{"compound": "cubic Hf1 Ru2 Sc1", "space_group": "Fm-3m", "method": "r2SCAN+rVV10", "calculated bandgap energy [eV]": 0.00}